Calculations on fcc Au Σ11 (113)[1-10] symmetric tilt grain boundary containing H solute (areal solute density 1/0.71 nm⁻²) with RPBE (remark: only its sign in r2SCAN was checked against measurements) yield a ΔW_sep per solute atom (Rice-Wang), solute at the most stable site of either fracture surface, negative for embrittlement of -0.60 eV. Calculations on Y at the Σ3 (111)[1-10] symmetric tilt grain boundary in fcc Cu (one solute atom per 0.66 nm²) with DFT (PBEsol) (remark: only its sign in r2SCAN was checked against measurements) yield a ΔW_sep per solute atom (Rice-Wang), solute at the most stable site of either fracture surface, negative for embrittlement of -1.75 eV.